- Se2S (C2, monoclinic): HSE06+D3 frequency of the lowest Γ-point optical mode (negative values denote imaginary frequencies) 85.24 cm^-1
- ZnHgSe2 (P3m1): SevenNet-l3i5 (machine-learned potential) VRH shear modulus G 15.24 GPa, VRH Young's modulus 41.31 GPa, elastic tensor component C11 65.72 GPa, elastic tensor component C12 38.35 GPa, elastic tensor component C13 33.31 GPa, elastic tensor component C33 89.09 GPa
- B2 NiAl (Pm-3m, cubic), +2% uniaxial deformation along [110]: mBEEF N(E) within ~0.2 eV of EF 0.399 states/eV per atom, average vF 7.293 10⁵ m/s, strain energy 4.353 meV per atom, uniaxial stress (+ tensile, − compressive) 5.770 GPa
- MgCdAg2Sc2Te6 (P1): DFT (LDA) (remark: doubtful: it includes the strain energy of another functional's geometry) enthalpy of mixing ΔH_mix from the Cm end members MgAgScTe3 and CdAgScTe3 0.283 meV per atom
- ZrZnBi (I4/mmm, tetragonal): DFT-HSE06 (remark: without LO-TO splitting) highest Γ-point phonon frequency 237 cm^-1
- LiGeP (R3m, rhombohedral): PET-OMAD-S (machine-learned potential) V/N 22.7 A^3/atom
- Be2Zn3Se4Te (R3m, rhombohedral): SevenNet-0+D3(BJ) (machine-learned potential) frequency of the lowest Γ-point optical mode (negative values denote imaginary frequencies) 36.44 cm^-1
- Ti4SbN2S (P-6m2), on the lattice of Ti4AsN2S: DFT-PBEsol electrical resistivity at 300 K 22.1 μΩ-cm
- Al3P2As (C222): DFT-PBEsol frequency of the lowest Γ-point optical mode (negative values denote imaginary frequencies) 100.0 cm^-1, average ε∞ 8.691, orientation-averaged phonon thermal conductivity at 300 K 36.41 W m⁻¹ K⁻¹, lattice thermal conductivity (κxx + κyy + κzz)/3 at 300 K with one isotope per element 36.41 W m⁻¹ K⁻¹, n∞ (orientational average) 2.948
- Ga5PAsSb3 (R3m): DFT-HSE06 V/N 25.9 A^3/atom
- ordered AgIn0.5Ga0.5S0.5Se1.5 (P1, triclinic): DFT (LDA) enthalpy of formation -0.43 eV per atom
- zinc-blende InSb (F-43m, cubic), +3.6% uniaxial deformation along [110]: DFT-HSE06 (remark: doubtful: the gap is so narrow that the bands may be crossed or inverted) calculated band gap 0.12 eV; vs experimental value: unstrained InSb (sphalerite, F-43m): band gap 0.17 eV (300 K, direct)
- LiMg2AlTe4 (I-42m, tetragonal), P = 1.5 GPa: DFT-HSE06 calculated band gap 3.24 eV
- Mg3HgO4 (R-3m): M06-SX calculated direct gap Eg,dir 3.004 eV
- ordered MgS0.5Se0.25Te0.25 (I-42m, tetragonal): DFT (LDA) calculated direct gap Eg,dir 2.185 eV
- NbAu2 (P6/mmm, hexagonal), P = 12 GPa: DFT-PBEsol frequency of the lowest Γ-point optical mode (negative values denote imaginary frequencies) 59.65 cm^-1